DFT results

When randomly distributed Nb_Ta substitutional defects in Ta (Im-3m) (c = 12.0/100 per lattice site) is calculated with GGA-PBEsol, the smallest nearest-neighbour separation between niobium atoms is 2.81 angstrom, the shortest Nb–Ta distance is 2.80 angstrom and the smallest nearest-neighbour separation between tantalum atoms is 2.80 angstrom.